r2SCAN meta-GGA run on YAg2Al3 (space group P6/mmm) finished: lowest optical-branch frequency at the BZ center (negative for an imaginary mode) = 83.23 1/cm
r2SCAN+D3(BJ) run on ordered In0.5Ga0.5Te (space group R3m) finished: heat of formation = -0.42 eV/atom
TM run on MgSn2Te3 (space group P-3m1) finished: volume = 29.5 Å^3/atom
HSE06 hybrid DFT run on CaMnCr4Se8 (space group F-43m), +0.5% uniaxial strain along [111] finished: net magnetization = 1.21 μ_B/atom